RPBE//rev-vdW-DF2 gives CH₃CHCH₂N(CH₃)CH₃(a) → CH₃CHCHN(CH₃)CH₃(a) + H(a) on the Al-terminated (101̄1) face of Ni₂Al₃ an intrinsic activation energy of the surface step, from the adsorbed reactant of 1.13 eV.
HSE06 + one-dimensional multiphonon theory gives a substitutional S impurity at the O site (SO) in monoclinic Ga₂O₃ (3-fold Ga-coordinated O site, mean distance 1.91 Å, total magnetic moment 0 μB for q = +2 and 1 μB for q = +1) (remark: a lower electronic state was found; one charge is never the lowest (negative U); one vibration describes it poorly; from an extrapolated curve; other routes probably dominate; such values missed their lab check badly, and real capture can be far faster) a σn(T = 300 K) for direct multiphonon capture of an electron at a defect of charge +2 of 7.4e-15 cm², a σn(T = 150 K) for direct multiphonon capture of an electron at a defect of charge +2 of 1.4e-14 cm², a σn(T = 450 K) for direct multiphonon capture of an electron at a defect of charge +2 of 5e-15 cm², a direct multiphonon electron capture coefficient at 300 K for the defect in charge state +2 of 1.7e-07 cm³/s and an activation energy of the electron capture cross-section near 300 K, charge state +2 of -0.02 eV.